| compound | system | functional | remark | ε(+4/+2) − E$_{VBM}$, a-InGaZnO$_{4}$ [eV] |
|---|---|---|---|---|
| an O vacancy with added 2 H near the interface of amorphous SiO2 on amorphous InGaZnO4 | 6.4 Å into the amorphous InGaZnO4 from interface 1 | HISS | one site in one model; the glass itself may hold the carrier; the passivant doesn't stay bonded at the defect; includes a wider rearrangement of the stack; an unsure charge correction; its depth differs with its charge; the same calculation in HSE06 missed its lab check | 3.42 |